MgPd4Sn3 (space group I4/mmm) / r²SCAN / absorptive part of the interband relative permittivity at 3 eV: 9.3 / absorptive part of the interband relative permittivity at 5 eV: 9.5
Hf1 N3 Zr5 (space group Cmmm) / r²SCAN / absorptive part of the interband relative permittivity at 0.5 eV: 22 / absorptive part of the interband relative permittivity at 0.75 eV: 26 / absorptive part of the interband relative permittivity at 1 eV: 25 / absorptive part of the interband relative permittivity at 1.25 eV: 21 / absorptive part of the interband relative permittivity at 1.5 eV: 16 / absorptive part of the interband relative permittivity at 2 eV: 14
Cu1 Pd1 Sc1 Sn1 (space group F-43m) / r²SCAN / absorptive part of the interband relative permittivity at 0.5 eV: 23 / absorptive part of the interband relative permittivity at 0.75 eV: 14 / absorptive part of the interband relative permittivity at 1 eV: 10 / absorptive part of the interband relative permittivity at 1.25 eV: 11 / absorptive part of the interband relative permittivity at 1.5 eV: 25 / absorptive part of the interband relative permittivity at 2 eV: 22
CoSn2 (space group C2/m) / r²SCAN / absorptive part of the interband relative permittivity at 0.5 eV: 48 / absorptive part of the interband relative permittivity at 0.75 eV: 48 / absorptive part of the interband relative permittivity at 1 eV: 40 / absorptive part of the interband relative permittivity at 1.25 eV: 32 / absorptive part of the interband relative permittivity at 1.5 eV: 25 / absorptive part of the interband relative permittivity at 2 eV: 20
Sc3GaO (space group Cmcm) / r²SCAN / absorptive part of the interband relative permittivity at 3 eV: 9.1 / absorptive part of the interband relative permittivity at 5 eV: 7.2
Ba2 Ga1 Pd1 (space group R3m) / r2SCAN+rVV10 / absorptive part of the interband relative permittivity at 0.5 eV: 43 / absorptive part of the interband relative permittivity at 0.75 eV: 23 / absorptive part of the interband relative permittivity at 1 eV: 23 / absorptive part of the interband relative permittivity at 1.25 eV: 29 / absorptive part of the interband relative permittivity at 1.5 eV: 20 / absorptive part of the interband relative permittivity at 2 eV: 8.6
Ca1 La3 P4 (space group Pm-3m) / r2SCAN+rVV10 / absorptive part of the interband relative permittivity at 0.5 eV: 13 / absorptive part of the interband relative permittivity at 0.75 eV: 5.2 / absorptive part of the interband relative permittivity at 1 eV: 5.4 / absorptive part of the interband relative permittivity at 1.25 eV: 7.5 / absorptive part of the interband relative permittivity at 1.5 eV: 6.3 / absorptive part of the interband relative permittivity at 2 eV: 4.8
Pt1 Rh2 Sb1 (space group P4/mmm) / r²SCAN / absorptive part of the interband relative permittivity at 0.5 eV: 9.8 / absorptive part of the interband relative permittivity at 0.75 eV: 18 / absorptive part of the interband relative permittivity at 1 eV: 28 / absorptive part of the interband relative permittivity at 1.25 eV: 25 / absorptive part of the interband relative permittivity at 1.5 eV: 32 / absorptive part of the interband relative permittivity at 2 eV: 51
SrRhGa4 (space group Pmma) / r²SCAN / absorptive part of the interband relative permittivity at 0.5 eV: 27 / absorptive part of the interband relative permittivity at 0.75 eV: 19 / absorptive part of the interband relative permittivity at 1 eV: 17 / absorptive part of the interband relative permittivity at 1.25 eV: 21 / absorptive part of the interband relative permittivity at 1.5 eV: 29 / absorptive part of the interband relative permittivity at 2 eV: 28
CsGaSnTe3 (space group Cmcm) / r2SCAN+rVV10 / absorptive part of the interband relative permittivity at 0.5 eV: 8.0 / absorptive part of the interband relative permittivity at 0.75 eV: 4.2 / absorptive part of the interband relative permittivity at 1 eV: 3.6 / absorptive part of the interband relative permittivity at 1.25 eV: 2.0 / absorptive part of the interband relative permittivity at 1.5 eV: 1.5 / absorptive part of the interband relative permittivity at 2 eV: 5.9
Ge2 Pd9 Sr1 (space group I41/amd) / r²SCAN / absorptive part of the interband relative permittivity at 0.5 eV: 84 / absorptive part of the interband relative permittivity at 0.75 eV: 53 / absorptive part of the interband relative permittivity at 1 eV: 31 / absorptive part of the interband relative permittivity at 1.25 eV: 28 / absorptive part of the interband relative permittivity at 1.5 eV: 27 / absorptive part of the interband relative permittivity at 2 eV: 20
Y2AgSe (space group R-3m) / r2SCAN+rVV10 / absorptive part of the interband relative permittivity at 3 eV: 6.2 / absorptive part of the interband relative permittivity at 5 eV: 8.3
Ca1 Cu2 Ga1 Ge1 (space group Imm2) / r²SCAN / absorptive part of the interband relative permittivity at 3 eV: 13 / absorptive part of the interband relative permittivity at 5 eV: 6.6
Mg1 Ni4 Zn8 (space group I4/mmm) / r²SCAN / absorptive part of the interband relative permittivity at 3 eV: 19 / absorptive part of the interband relative permittivity at 5 eV: 5.3
tantalum(IV) selenide (space group R-3m) / r2SCAN+rVV10 / absorptive part of the interband relative permittivity at 0.5 eV: 11 / absorptive part of the interband relative permittivity at 0.75 eV: 13 / absorptive part of the interband relative permittivity at 1 eV: 14 / absorptive part of the interband relative permittivity at 1.25 eV: 14 / absorptive part of the interband relative permittivity at 1.5 eV: 9.2 / absorptive part of the interband relative permittivity at 2 eV: 3.7
As2 Hf1 Rh7 (space group I4/mmm) / r²SCAN / absorptive part of the interband relative permittivity at 3 eV: 15 / absorptive part of the interband relative permittivity at 5 eV: 12
C1 Ga2 N1 Sc6 (space group Fm-3m) / r²SCAN / absorptive part of the interband relative permittivity at 0.5 eV: 0.00 / absorptive part of the interband relative permittivity at 0.75 eV: 0.27 / absorptive part of the interband relative permittivity at 1 eV: 7.3 / absorptive part of the interband relative permittivity at 1.25 eV: 13 / absorptive part of the interband relative permittivity at 1.5 eV: 18 / absorptive part of the interband relative permittivity at 2 eV: 23
Ag1 Au1 Ba4 (space group P4/mmm) / r²SCAN / absorptive part of the interband relative permittivity at 3 eV: 4.1 / absorptive part of the interband relative permittivity at 5 eV: 3.8
Ag4 Au1 Ca5 (space group P4/mmm) / r²SCAN / absorptive part of the interband relative permittivity at 0.5 eV: 6.0 / absorptive part of the interband relative permittivity at 0.75 eV: 2.9 / absorptive part of the interband relative permittivity at 1 eV: 3.3 / absorptive part of the interband relative permittivity at 1.25 eV: 4.1 / absorptive part of the interband relative permittivity at 1.5 eV: 6.4 / absorptive part of the interband relative permittivity at 2 eV: 7.1
W2Rh9Zn (space group P4/mmm) / r²SCAN / absorptive part of the interband relative permittivity at 0.5 eV: 54 / absorptive part of the interband relative permittivity at 0.75 eV: 49 / absorptive part of the interband relative permittivity at 1 eV: 62 / absorptive part of the interband relative permittivity at 1.25 eV: 62 / absorptive part of the interband relative permittivity at 1.5 eV: 53 / absorptive part of the interband relative permittivity at 2 eV: 46
Mg14 Sn1 Zr1 (space group P-6m2) / r²SCAN / absorptive part of the interband relative permittivity at 3 eV: 8.5 / absorptive part of the interband relative permittivity at 5 eV: 1.4
Co1 Ga1 Mg1 (space group Imma) / r²SCAN / absorptive part of the interband relative permittivity at 3 eV: 14 / absorptive part of the interband relative permittivity at 5 eV: 8.5
Al4 Ga2 Zn1 (space group R-3m) / r²SCAN / absorptive part of the interband relative permittivity at 0.5 eV: 184 / absorptive part of the interband relative permittivity at 0.75 eV: 122 / absorptive part of the interband relative permittivity at 1 eV: 62 / absorptive part of the interband relative permittivity at 1.25 eV: 45 / absorptive part of the interband relative permittivity at 1.5 eV: 39 / absorptive part of the interband relative permittivity at 2 eV: 23
AgPtSe4 (space group Imma) / r2SCAN+rVV10 / absorptive part of the interband relative permittivity at 0.5 eV: 2.1 / absorptive part of the interband relative permittivity at 0.75 eV: 3.7 / absorptive part of the interband relative permittivity at 1 eV: 6.6 / absorptive part of the interband relative permittivity at 1.25 eV: 7.2 / absorptive part of the interband relative permittivity at 1.5 eV: 5.6 / absorptive part of the interband relative permittivity at 2 eV: 14